Simulation summary

[DFT-PBEsol] TaNiP2 in Pnma, r2SCAN structure, axes b < a < c: ballistic conductance per unit area across the (111) plane = 0.315 ×10¹⁵ S/m²
[r2SCAN + SOC] A15 trimolybdenum silicide in No. 223 (remark: not checked against measurements): ballistic conductance per unit area across the (001) plane = 0.799 ×10¹⁵ S/m², ballistic conductance per unit area across the (110) plane = 0.758 ×10¹⁵ S/m², ballistic conductance per unit area across the (111) plane = 0.756 ×10¹⁵ S/m², orientation-averaged ballistic conductance per unit area = 0.772 ×10¹⁵ S/m²
[DFT-HSE06] LuCu2 in Imma, r2SCAN structure, axes a < b < c: ballistic conductance per unit area across the (111) plane = 0.729 ×10¹⁵ S/m²
[r2SCAN + SOC] GaHfPt in No. 190, r2SCAN-optimized geometry: ballistic conductance per unit area across the (0001) plane = 0.233 ×10¹⁵ S/m², ballistic conductance per unit area across the (10-10) plane = 0.0930 ×10¹⁵ S/m², ballistic conductance per unit area across the (11-20) plane = 0.0955 ×10¹⁵ S/m², ballistic conductance per unit area across the (10-11) plane = 0.171 ×10¹⁵ S/m²
[DFT-PBEsol] Cu5K2Te5 in No. 63, r2SCAN-optimized geometry with lattice parameters a < b < c (remark: without dispersion, so weakly bound layers or chains may lie too far apart): ballistic conductance per unit area across the (001) plane = 0.0729 ×10¹⁵ S/m², ballistic conductance per unit area across the (100) plane = 0.284 ×10¹⁵ S/m², ballistic conductance per unit area across the (010) plane = 0.0281 ×10¹⁵ S/m², ballistic conductance per unit area across the (110) plane = 0.276 ×10¹⁵ S/m², ballistic conductance per unit area across the (101) plane = 0.280 ×10¹⁵ S/m², ballistic conductance per unit area across the (011) plane = 0.0526 ×10¹⁵ S/m²
[DFT-r2SCAN] CsCl-type LiPb, r2SCAN-optimized geometry (remark: the lattice has imaginary phonons at 295 K in one or more functionals): ballistic conductance per unit area across the (001) plane = 0.786 ×10¹⁵ S/m², ballistic conductance per unit area across the (110) plane = 0.905 ×10¹⁵ S/m², ballistic conductance per unit area across the (111) plane = 0.992 ×10¹⁵ S/m²
[r2SCAN + SOC] YGaI in P-3m1, r2SCAN structure (remark: without dispersion, so weakly bound layers or chains may lie too far apart): ballistic conductance per unit area across the (0001) plane = 0.0298 ×10¹⁵ S/m², ballistic conductance per unit area across the (10-10) plane = 0.0827 ×10¹⁵ S/m², ballistic conductance per unit area across the (11-20) plane = 0.0823 ×10¹⁵ S/m², ballistic conductance per unit area across the (10-11) plane = 0.0808 ×10¹⁵ S/m²
[DFT-r2SCAN] AuNaSn in No. 62, r2SCAN-relaxed structure, b < a < c: ballistic conductance per unit area across the (001) plane = 0.300 ×10¹⁵ S/m², ballistic conductance per unit area across the (100) plane = 0.230 ×10¹⁵ S/m², ballistic conductance per unit area across the (010) plane = 0.349 ×10¹⁵ S/m², ballistic conductance per unit area across the (110) plane = 0.317 ×10¹⁵ S/m², ballistic conductance per unit area across the (101) plane = 0.280 ×10¹⁵ S/m², ballistic conductance per unit area across the (011) plane = 0.341 ×10¹⁵ S/m²
[r2SCAN + SOC] CaGa in Cmcm, r2SCAN structure, axes a < c < b (remark: the lattice has imaginary phonons at 295 K in one or more functionals): ballistic conductance per unit area across the (001) plane = 0.286 ×10¹⁵ S/m², ballistic conductance per unit area across the (100) plane = 0.610 ×10¹⁵ S/m², ballistic conductance per unit area across the (010) plane = 0.198 ×10¹⁵ S/m², ballistic conductance per unit area across the (110) plane = 0.586 ×10¹⁵ S/m², ballistic conductance per unit area across the (101) plane = 0.486 ×10¹⁵ S/m², ballistic conductance per unit area across the (011) plane = 0.296 ×10¹⁵ S/m²
[RPBE] CrB-type zirconium monosilicide (remark: not checked against measurements): ballistic conductance per unit area across the (001) plane = 0.339 ×10¹⁵ S/m², ballistic conductance per unit area across the (100) plane = 0.298 ×10¹⁵ S/m², ballistic conductance per unit area across the (010) plane = 0.293 ×10¹⁵ S/m², ballistic conductance per unit area across the (110) plane = 0.304 ×10¹⁵ S/m², ballistic conductance per unit area across the (101) plane = 0.297 ×10¹⁵ S/m², ballistic conductance per unit area across the (011) plane = 0.342 ×10¹⁵ S/m²
[DFT-PBEsol] L12 LaPb3 in No. 221, r2SCAN-optimized geometry: ballistic conductance per unit area across the (001) plane = 0.708 ×10¹⁵ S/m², ballistic conductance per unit area across the (110) plane = 0.692 ×10¹⁵ S/m², ballistic conductance per unit area across the (111) plane = 0.681 ×10¹⁵ S/m²
[DFT-HSE06] La2C3 in I-43d, r2SCAN structure: ballistic conductance per unit area across the (001) plane = 0.122 ×10¹⁵ S/m², ballistic conductance per unit area across the (110) plane = 0.121 ×10¹⁵ S/m², ballistic conductance per unit area across the (111) plane = 0.123 ×10¹⁵ S/m²
[DFT-HSE06] Y2RhSi3 in P63/mmc, r2SCAN structure: ballistic conductance per unit area across the (0001) plane = 0.279 ×10¹⁵ S/m², ballistic conductance per unit area across the (10-10) plane = 0.211 ×10¹⁵ S/m², ballistic conductance per unit area across the (11-20) plane = 0.210 ×10¹⁵ S/m², ballistic conductance per unit area across the (10-11) plane = 0.254 ×10¹⁵ S/m²
[LAK] BaRh2P2 in I4/mmm, r2SCAN structure: ballistic conductance per unit area across the (001) plane = 0.413 ×10¹⁵ S/m², ballistic conductance per unit area across the (100) plane = 0.568 ×10¹⁵ S/m², ballistic conductance per unit area across the (110) plane = 0.609 ×10¹⁵ S/m², ballistic conductance per unit area across the (101) plane = 0.565 ×10¹⁵ S/m², ballistic conductance per unit area across the (111) plane = 0.605 ×10¹⁵ S/m²
[LAK] In2PtSr in No. 63, r2SCAN-relaxed structure, a < c < b: ballistic conductance per unit area across the (001) plane = 0.473 ×10¹⁵ S/m², ballistic conductance per unit area across the (100) plane = 0.409 ×10¹⁵ S/m², ballistic conductance per unit area across the (010) plane = 0.293 ×10¹⁵ S/m², ballistic conductance per unit area across the (110) plane = 0.393 ×10¹⁵ S/m², ballistic conductance per unit area across the (101) plane = 0.414 ×10¹⁵ S/m², ballistic conductance per unit area across the (011) plane = 0.441 ×10¹⁵ S/m²
[RPBE] ε-Cu3Sn in No. 59, with b the longer of the a and b axes (remark: not checked against measurements): ballistic conductance per unit area across the (111) plane = 0.725 ×10¹⁵ S/m², orientation-averaged ballistic conductance per unit area = 0.721 ×10¹⁵ S/m²
[DFT-PBEsol] ZrNiSi in Pnma, r2SCAN structure, axes b < a < c: ballistic conductance per unit area across the (111) plane = 0.0976 ×10¹⁵ S/m²
[DFT-PBEsol] CrB-type HfAl in Cmcm, r2SCAN structure, axes a < c < b: ballistic conductance per unit area across the (001) plane = 0.429 ×10¹⁵ S/m², ballistic conductance per unit area across the (100) plane = 0.830 ×10¹⁵ S/m², ballistic conductance per unit area across the (010) plane = 0.410 ×10¹⁵ S/m², ballistic conductance per unit area across the (110) plane = 0.812 ×10¹⁵ S/m², ballistic conductance per unit area across the (101) plane = 0.740 ×10¹⁵ S/m², ballistic conductance per unit area across the (011) plane = 0.425 ×10¹⁵ S/m²
[DFT-r2SCAN] B2OsY in No. 62, r2SCAN-relaxed structure, b < a < c: ballistic conductance per unit area across the (001) plane = 0.209 ×10¹⁵ S/m², ballistic conductance per unit area across the (100) plane = 0.263 ×10¹⁵ S/m², ballistic conductance per unit area across the (010) plane = 0.226 ×10¹⁵ S/m², ballistic conductance per unit area across the (110) plane = 0.241 ×10¹⁵ S/m², ballistic conductance per unit area across the (101) plane = 0.227 ×10¹⁵ S/m², ballistic conductance per unit area across the (011) plane = 0.221 ×10¹⁵ S/m²
[DFT-HSE06] hexagonal RuScSi, r2SCAN-optimized geometry: ballistic conductance per unit area across the (0001) plane = 0.377 ×10¹⁵ S/m², ballistic conductance per unit area across the (10-10) plane = 0.0572 ×10¹⁵ S/m², ballistic conductance per unit area across the (11-20) plane = 0.0565 ×10¹⁵ S/m², ballistic conductance per unit area across the (10-11) plane = 0.328 ×10¹⁵ S/m²
[DFT-PBEsol] BaGe2Li in No. 62, r2SCAN-relaxed structure, b < a < c: ballistic conductance per unit area across the (111) plane = 0.230 ×10¹⁵ S/m²
[LAK] SrZn5 in Pnma, r2SCAN structure, axes b < c < a: ballistic conductance per unit area across the (111) plane = 0.378 ×10¹⁵ S/m²
[DFT-r2SCAN] MoNTa in No. 129 (remark: not checked against measurements; the lattice has imaginary phonons at 295 K in one or more functionals): ballistic conductance per unit area across the (001) plane = 0.206 ×10¹⁵ S/m², ballistic conductance per unit area across the (100) plane = 0.742 ×10¹⁵ S/m², ballistic conductance per unit area across the (110) plane = 0.650 ×10¹⁵ S/m², ballistic conductance per unit area across the (101) plane = 0.693 ×10¹⁵ S/m², ballistic conductance per unit area across the (111) plane = 0.633 ×10¹⁵ S/m², orientation-averaged ballistic conductance per unit area = 0.569 ×10¹⁵ S/m²
[DFT-r2SCAN] AgCdSb in No. 216, r2SCAN-optimized geometry (remark: without dispersion, so weakly bound layers or chains may lie too far apart): ballistic conductance per unit area across the (001) plane = 0.397 ×10¹⁵ S/m², ballistic conductance per unit area across the (110) plane = 0.406 ×10¹⁵ S/m², ballistic conductance per unit area across the (111) plane = 0.419 ×10¹⁵ S/m²
[DFT-PBEsol] rock-salt ZrC in Fm-3m, r2SCAN structure: ballistic conductance per unit area across the (001) plane = 0.231 ×10¹⁵ S/m², ballistic conductance per unit area across the (110) plane = 0.242 ×10¹⁵ S/m², ballistic conductance per unit area across the (111) plane = 0.250 ×10¹⁵ S/m²
[LAK] C15 CaPt2, r2SCAN-optimized geometry: ballistic conductance per unit area across the (001) plane = 0.669 ×10¹⁵ S/m², ballistic conductance per unit area across the (110) plane = 0.689 ×10¹⁵ S/m², ballistic conductance per unit area across the (111) plane = 0.649 ×10¹⁵ S/m²
[TASK] LuOs2Si2 in No. 139 (remark: not checked against measurements): ballistic conductance per unit area across the (001) plane = 0.674 ×10¹⁵ S/m², ballistic conductance per unit area across the (100) plane = 0.601 ×10¹⁵ S/m², ballistic conductance per unit area across the (110) plane = 0.570 ×10¹⁵ S/m², ballistic conductance per unit area across the (101) plane = 0.622 ×10¹⁵ S/m², ballistic conductance per unit area across the (111) plane = 0.577 ×10¹⁵ S/m², orientation-averaged ballistic conductance per unit area = 0.630 ×10¹⁵ S/m²
[DFT-HSE06] Pd15P2 in R-3, r2SCAN structure: ballistic conductance per unit area across the (0001) plane = 0.317 ×10¹⁵ S/m², ballistic conductance per unit area across the (10-10) plane = 0.333 ×10¹⁵ S/m², ballistic conductance per unit area across the (11-20) plane = 0.332 ×10¹⁵ S/m², ballistic conductance per unit area across the (10-11) plane = 0.330 ×10¹⁵ S/m²
[r2SCAN + SOC] Au3In3Sr in No. 59, r2SCAN-optimized geometry with lattice parameters a < b < c: ballistic conductance per unit area across the (111) plane = 0.426 ×10¹⁵ S/m²
[r2SCAN + SOC] Ga13Nb5 in No. 65, crystal structure from r2SCAN, cell edges c, a, b in order of increasing length: ballistic conductance per unit area across the (111) plane = 0.283 ×10¹⁵ S/m²
[DFT-HSE06] SrZn2 in No. 74, r2SCAN-relaxed structure, a < c < b: ballistic conductance per unit area across the (111) plane = 0.394 ×10¹⁵ S/m²
[LAK] Ag3Ca5 in No. 140, r2SCAN-optimized geometry: ballistic conductance per unit area across the (001) plane = 0.336 ×10¹⁵ S/m², ballistic conductance per unit area across the (100) plane = 0.376 ×10¹⁵ S/m², ballistic conductance per unit area across the (110) plane = 0.372 ×10¹⁵ S/m², ballistic conductance per unit area across the (101) plane = 0.368 ×10¹⁵ S/m², ballistic conductance per unit area across the (111) plane = 0.371 ×10¹⁵ S/m²